Ba2NiIrO6 (Fm-3m, #225), at 300 K by r²SCAN+U -> phonon thermal conductivity (κph) 6.7 W/mK, isotopically pure κph 6.8 W/mK, polycrystalline lattice thermal conductivity (100 nm grain size) 4.7 W/mK, lattice heat diffusivity 2.6 mm²/s, CV 2.61 MJ/(m³ K), mode-heat-capacity-weighted average anharmonic linewidth as a percentage of frequency 1.6